Calculated properties

| Crystal | Space group | System | Theory | Remark | Result |
|---|---|---|---|---|---|
| rutile tin dioxide | - | Mo atom occupying a Sn lattice site, in its lowest form at each charge | r²SCAN | the supercell may bias an open shell's anisotropy; not checked against measurements | gradient of formation energy against tensile biaxial strain, (001) plane, charge +1, p-type limit (E_F at VBM) 88 meV/%; ∂E_form/∂ε for [100] uniaxial loading with free lateral relaxation, tensile strain positive, charge +1, Fermi energy at the VBM 18 meV/% |
| m-zirconium dioxide | - | N atom occupying an O lattice site paired with a Ca atom occupying a Zr lattice site, in its lowest form at each charge | DD-r²SCAN | the supercell may bias an open shell's anisotropy; not checked against measurements | gradient of formation energy against tensile biaxial strain, (001) plane, charge +2, p-type limit (E_F at VBM) -99 meV/%; ∂E_form/∂ε for [100] uniaxial loading with free lateral relaxation, tensile strain positive, charge +2, Fermi energy at the VBM -124 meV/% |
| cubic yttria | - | Fe atom occupying an Y lattice site, in its lowest form at each charge | HSE | the supercell may bias an open shell's anisotropy; not checked against measurements | dE_f/dε for biaxial strain in the (001) plane, tension positive, q = 0 112 meV/%; rate of change of the formation energy with uniaxial-stress tensile strain along [110], q = 0, lowest value over orientations 31 meV/%; highest slope of formation energy vs. tensile strain among defect orientations, uniaxial stress along [110], charge 0 59 meV/% |
| HfSiO4 | I41/amd | Ti on Hf's site next to interstitial H, in its lowest form at each charge | r²SCAN | the supercell may bias an open shell's anisotropy; not checked against measurements | dE_f/dε for biaxial strain in the (001) plane, tension positive, q = 0 -17 meV/%; rate of change of the formation energy with uniaxial-stress tensile strain along [100], q = 0, lowest value over orientations -31 meV/%; highest slope of formation energy vs. tensile strain among defect orientations, uniaxial stress along [100], charge 0 15 meV/% |
| polar orthorhombic hafnia | Pca2_1 | O vacancy paired with a Sc atom occupying a Hf lattice site, in its lowest form at each charge | r²SCAN | the supercell may bias an open shell's anisotropy; not checked against measurements | dE_f/dε for biaxial strain in the (001) plane, tension positive, q = 0 44 meV/%; ∂E_form/∂ε for [100] uniaxial loading with free lateral relaxation, tensile strain positive, charge 0 23 meV/% |
| α-aluminum oxide | R-3c | Zr atom occupying an Al lattice site paired with a Ca atom occupying an Al lattice site, in its lowest form at each charge | r²SCAN | the supercell may bias an open shell's anisotropy; not checked against measurements | gradient of formation energy against tensile biaxial strain, (001) plane, charge -1, p-type limit (E_F at VBM) -871 meV/%; ∂E_form/∂ε for [100] uniaxial loading with free lateral relaxation, tensile strain positive, charge -1, Fermi energy at the VBM -307 meV/% |
| HfZrO4 | Pc | Al on Zr's site next to F on O's site, an ordered alloy, in its lowest form at each charge | HSE | the supercell may bias an open shell's anisotropy; not checked against measurements | gradient of formation energy against tensile biaxial strain, (001) plane, charge -1, p-type limit (E_F at VBM) 17 meV/%; ∂E_form/∂ε for [100] uniaxial loading with free lateral relaxation, tensile strain positive, charge -1, Fermi energy at the VBM 7 meV/% |
| rutile GeO2 | P42/mnm | N on O's site next to N on O's site, in its lowest form at each charge | DD-r²SCAN | the supercell may bias an open shell's anisotropy; not checked against measurements | dE_f/dε for biaxial strain in the (001) plane, tension positive, q = 0 -83 meV/%; rate of change of the formation energy with uniaxial-stress tensile strain along [100], q = 0, lowest value over orientations -26 meV/%; highest slope of formation energy vs. tensile strain among defect orientations, uniaxial stress along [100], charge 0 -17 meV/% |
| rock-salt magnesium oxide | - | Ni atom occupying a Mg lattice site, in its lowest form at each charge | r²SCAN | the supercell may bias an open shell's anisotropy; not checked against measurements | dE_f/dε for biaxial strain in the (001) plane, tension positive, q = 0 10 meV/%; ∂E_form/∂ε for [110] uniaxial loading with free lateral relaxation, tensile strain positive, charge 0 5 meV/% |
| β-gallium(III) oxide | C2/m | Cl atom occupying an O lattice site paired with a Be atom occupying a Ga lattice site, in its lowest form at each charge | r²SCAN | the supercell may bias an open shell's anisotropy; not checked against measurements | gradient of formation energy against tensile biaxial strain, (001) plane, charge +1, p-type limit (E_F at VBM) 4 meV/%; ∂E_form/∂ε for [100] uniaxial loading with free lateral relaxation, tensile strain positive, charge +1, Fermi energy at the VBM 0 meV/% |
| alpha-quartz silica | - | N atom occupying an O lattice site paired with an Al atom occupying a Si lattice site, in its lowest form at each charge | DD-r²SCAN | the pair may not be bound; the supercell may bias an open shell's anisotropy; not checked against measurements | gradient of formation energy against tensile biaxial strain, (001) plane, charge -1, p-type limit (E_F at VBM) -62 meV/%; lowest slope of formation energy vs. tensile strain among defect orientations, uniaxial stress along [100], charge -1, Fermi level at the valence band maximum -44 meV/%; maximum strain derivative of the defect formation energy over orientations, uniaxial tension along [100], charge state -1, Fermi level at the VBM -8 meV/% |